{"compound": "bare W(110) slab", "system": "surface W atom (bonded to 10 W, and to O and C of the adsorbate; 0.1 Å above the adsorbate-free surface's top heavy atom; one of 3 alike) beside reacted tricarbonyl(1,3-cyclohexadiene)ruthenium (split into C8H8O2Ru (on W) and CO (on W)), adsorbate coverage of 0.88 per nm²", "method": "r2SCAN+rVV10", "remark": "other products may be lower", "length of the shortest tungsten–tungsten bond [Å]": 2.71, "longest W-W bond distance [Å]": 3.21, "surface–adsorbate W–O bond length [Å]": 2.05, "surface–adsorbate W–C bond length [Å]": 2.32}